With DFT-PBE, we obtain for GeHf2O6 in C2 ((100) biaxial strain, ε∥ = +3.6%, ε⊥ = 0) (remark: doubtful) a hole mass (harmonic mean over directions) of 2.829 m_e and an energy relative to the unstrained cell of 9.287 meV/atom.
Calculations on KNa7B4O10 in P1 with PBE+D3(BJ) (remark: doubtful) yield a hole mass (harmonic mean over directions) of 5.665 m_e.
With PW91, we obtain for GeSiO4 in Cmmm a hole mass (harmonic mean over directions) of 1.325 m_e, a shear modulus (Hill average) of 158.9 GPa, a Young's modulus (Hill average) of 392.6 GPa, a Poisson's ratio (Hill average) of 0.235, a longitudinal speed of sound in a polycrystal of 9.475 km/s and a transverse speed of sound in a polycrystal of 5.576 km/s.
Calculations on CaFeSi2O6 in C2/c (under biaxial strain of -1% in the (100) plane) with DFT-PBEsol (remark: doubtful: the gap is so narrow that the bands may be inverted) yield a hole mass (harmonic mean over directions) of 2.773 m_e.
Calculations on SnPbHf2O6 in Amm2 (under biaxial strain of +2% in the (010) plane) with DFT (LDA) yield a hole mass (harmonic mean over directions) of 0.596 m_e, an energy relative to the unstrained cell of 7.649 meV/atom and a mean in-plane stress, positive in tension of 4.626 GPa.
With DFT-PBEsol, we obtain for Zr3Si3N8 in P-6 (remark: doubtful) a hole mass (harmonic mean over directions) of 3.347 m_e.
Calculations on GeSi2N4 in P21/m (+2% [010] uniaxial strain) with GFN1-xTB (tight binding) yield a hole mass (harmonic mean over directions) of 2.085 m_e, an energy relative to the unstrained cell of 4.291 meV/atom and a uniaxial stress, positive in tension of 5.785 GPa.
Calculations on BaSnO2 in P4mm with DFT (LDA) (remark: doubtful) yield a hole mass (harmonic mean over directions) of 0.766 m_e.